DFT results

At the transition-state theory on optB88-vdW//r2SCAN+rVV10 level, the reaction Hf(NO3)4 → HfN4O12* (with its ring open) at a full inhibitor layer of (dimethylamino)trimethylsilane (bound by SiMe3(NMe2) → SiC5H14N* + ½ H2; 1.9 per nm²) on bare ruthenium(0001) (1.57 nm² cell, gas at 10 Pa) (remark: not checked against measurements; from a constrained structure, not a true saddle; other bonds change too; the adsorbed precursor is ionized, so this holds only at about one per cell; the inhibitors move aside, over an unknown barrier; the rate leaves out the wait in a deeper state, so may be far too fast; the top may be a constrained point on the way into the layer; with estimated vibrations) shows a log10 of the net rate per site in s⁻¹ at 150 °C, ignoring competing reactions of 4.1, a log10 of the net rate per site in s⁻¹ at 250 °C, ignoring competing reactions of 4.0 and a log10 of the net rate per site in s⁻¹ at 350 °C, ignoring competing reactions of 4.0. According to transition-state theory on r2SCAN+rVV10, the reaction N-H* + MoO2Cl2 → N-MoO2Cl* + HCl at a full inhibitor layer of butyltrihydroxysilane (bound by Si(nBu)(OH)3 + NH2* → SiC4H11O3* + NH3; 3.4 per nm²) on a-Si3N4 surface bearing 4.3 NH2 groups and 4.3 NH groups per nm² (1.16 nm² cell, gas at 10 Pa) (remark: not checked against measurements; an unconfirmed saddle; its edge-sharing tetrahedra may be unusually reactive; one patch of a glass that a learned potential made; other bonds change too; the separated products may be too high; the slab has a lower form; with estimated vibrations) has a log10 of the net rate per site in s⁻¹ at 250 °C, ignoring competing reactions of -16.4, a log10 of the net rate per site in s⁻¹ at 400 °C, ignoring competing reactions of -13.0 and a log10 of the net rate per site in s⁻¹ at 550 °C, ignoring competing reactions of -10.7.